{"formula": "a-Al2O3 (7.2 OH/nm²)", "case": "surface Al atom (bonded to 5 O, and to N of the adsorbate; 1.8 Å below the adsorbate-free surface's top heavy atom) beside intact adsorbed Mo(NMe2)4, areal coverage of 0.90 per square nanometer", "xc": "PBEsol ΔSCF on r2SCAN+rVV10 geometries", "remark": "its lab check passed, but had no case like this; one small patch, and a learned potential made the glass; the surface is metastable, as it has a lower form; its calibration, in a metal, may not carry over; at best metastable, as a reacted form is lower", "BE(Al 2p3/2) relative to E_vac of the surface prior to adsorption (single-line experimental calibration) [eV]": 79.14}